{"compound": "freestanding (110)-oriented monoclinic Hf₀.₅Zr₀.₅O₂ (P21/c) thin film with a thickness of 8 cation layers", "system": "Hf and Zr on alternate atomic planes, top and bottom surfaces each with 1 × (2 Cl in place of one O) per 38 Å² cell", "method": "one-shot HSE06 on r2SCAN+rVV10 orbitals and geometries", "remark": "this method missed its lab check; the k-mesh can miss a band edge", "ionization energy from the bulk VBM at the surface with the higher vacuum level [eV]": 9.63, "ionization energy from the bulk VBM at the surface with the lower vacuum level [eV]": 9.49}